DFT results

- RuMo(100) slab [C2], 10.5 Å thick film: r²SCAN mean distance to the nearest neighbour 2.565 Å, distance between the film's outermost nuclei 9.175 Å, shortest distance between two atoms 2.481 Å
- Cu3CrSe4 [P-43m], Fe-for-Cr substitution, 1 of 4 replaced: GGA-PBEsol density of states within about 0.4 eV of the Fermi level 0.367 states/eV per atom, spin polarisation near the Fermi level 80.73 %, net spin moment of the cell 6 μB, largest spin moment on one atom 3.007 μB